{"formula": "germanium", "case": "indium-sulfur pair (InGe–SGe), at the measured lattice, charge 0, spin 1/2, about C3v symmetry, nucleus: Ge with 3 Ge at 2.45 Å and 1 S at 2.47 Å, with the most spin, mean of 3 alike", "xc": "HSE", "remark": "the cell is far too small for this state; sensitive to the k-mesh; the isotropic part lacks core polarization", "⁷³Ge principal hyperfine coupling constant of smallest magnitude [MHz]": -49.2, "intermediate-magnitude principal value of the ⁷³Ge hyperfine tensor [MHz]": -49.4, "principal ⁷³Ge HFCC of greatest magnitude [MHz]": -67.0}